Simulation summary

| compound | space group | system | theory | ionization energy [eV] |
|---|---|---|---|---|
| Ba2Mn2Bi2O (barium manganese bismuth oxide) | P63/mmc | (11-20) facet | r²SCAN+rVV10 | 3.77 |
| VS3 (vanadium sulfide) | P21/m | (001) facet | r²SCAN+rVV10 | 5.21 |
| trigonal yttrium oxide fluoride (0001) | - | - | r²SCAN+rVV10 | 6.75 |
| MgCr2Nb2S8 (magnesium chromium niobium sulfide) | Imm2 | (110) facet | r²SCAN | 5.52 |